{"formula": "Si5Ge3Sn2", "sg": "Cm", "case": "Sb substituting for Si (site 4 of 5), 1 in 15", "xc": "PBE", "theoretical gap between filled and empty levels [eV]": 0.000}